O diffusing along the (11-21)[1-100] STGB of hcp Ti by GGA-PBEsol (remark: the same calculation in r2SCAN missed its lab check) => ΔE_sub of O relative to the most stable O state there 2.15 eV, interstitial oxygen energy relative to the most stable oxygen state there 0.00 eV
diffusive transport of oxygen along the Σ5[001](310) symmetric tilt GB in tungsten (bcc) by GGA-PBEsol (remark: the same calculation in r2SCAN missed its lab check) => ΔE_sub of O relative to the most stable O state there 1.56 eV, interstitial oxygen energy relative to the most stable oxygen state there 0.00 eV
diffusive transport of oxygen along the Rh(111)/TiN(111) coincidence interface (TiN terminated by N), 16:13 coincidence cell, rotation angle 13.9°, TiN strained by -0.4% and -0.4% by r²SCAN (remark: this method missed its lab check; an idealized interface) => ΔE_sub of O relative to the most stable O state there 0.00 eV